Computed values

[DFT (r2SCAN)] Al2NiPt in Pmn21, No. 31, (100) face, 4.1 Å film (remark: doubtful: it includes the strain energy of another functional's geometry): surface energy = 1.7 J/m2
[DFT-PBE] beta-tin Si in I41/amd, (110) surface, 11.9 Å film: surface energy = 1.1 J/m2; vs measured: Si (Fd-3m): surface energy 1.81 J/m² (single crystal, (110) face, double cantilever beam)
[PET-OMat-S (machine-learned potential)] FeB-type TiSi in Pnma, (100) surface, 16.1 Å film: surface energy = 2.3 J/m2
[SevenNet-l3i5 (machine-learned potential)] orthorhombic P2W, (010) face, 16.7 Å film: surface energy = 0.8 J/m2